First-principles data

Na3TlCl4 (space group Pm-3m) by r2SCAN+rVV10 -> G 12 GPa, elastic modulus 31 GPa
Ta5N6 (space group P63/mcm) by r²SCAN -> magnetization M 0.0 μB/atom
Rb4NaLi3O4 (space group Cm) by r²SCAN -> ε∞ (r2SCAN) 3.07
Sb7Te (space group P3m1) by r2SCAN+rVV10 -> volume 33 Å3/atom
NaLu2Se3 (space group P63/mmc), (0001) surface, another cut by r²SCAN -> surface energy 0.6 J/m^2
KLaCo3Ge3 (space group P4/nmm) by r2SCAN+rVV10 -> D_calc 5.58 g cm⁻³, E_hull (compound itself excluded from the hull) 73 meV per atom, cohesive energy of the solid 4.38 eV per atom, DOS(EF) 0.52 per eV per atom
rock-salt AgCl (space group Fm-3m), (100) face by r²SCAN -> surface energy 0.2 J/m^2
Pd11Ag24As (space group Cm), dilute As solute by r²SCAN (remark: with the As on Ag) -> impurity solution enthalpy -0.05 eV, E_sol(dopant) at the solubility limit 1.21 eV, ΔV per solute atom 1.6 Å^3, vacancy–solute binding energy Eb 0.68 eV
Al2Mo2O8(AsO4) (space group C2/c) by r2SCAN+U -> calculated energy band gap 0.2 eV
Cu7Se4 (space group P-43m) by r²SCAN -> B0 84 GPa
MgGeP2 (space group Pca21), Li on Mg's site by the study of a defect (r2SCAN, along one configuration coordinate) -> Huang–Rhys parameter S of the defect center 5.5, room-temperature spectral width of the acceptor emission 0.25 eV
Ti3Mo4 (space group R-3m), (11-20) face by r²SCAN -> work function φ 4.6 eV
CuPt-ordered In0.5Ga0.5P (space group R3m), carriers: electrons by PBEsol, with HSE06's band energies -> μe (best axis, full e–ph matrix elements) 3400 cm2/V·s, basal-plane electron mobility (tetragonal, trigonal or hexagonal crystal) 3400 cm2/V·s, electron mobility μn parallel to c (tetragonal, trigonal or hexagonal symmetry) 2300 cm2/V·s, weighted electron mobility μ(m*_DOS/me)^(3/2) 130 cm2/V·s, momentum relaxation time τm of electrons 230 fs, absolute value of the Seebeck coefficient S at n = 10¹⁸ cm⁻³ (n-type, same model) 190 μV/K
Rb2Mg2BrCl5 (space group P4/mmm) by HSE06 -> calculated minimum direct band gap 5.41 eV
La2Hf3NTe2 (space group I4/mmm) by r²SCAN -> heat of formation -1.3 eV per atom
BiTi8O7 (space group Cmmm) by r²SCAN -> volume 12 Å3/atom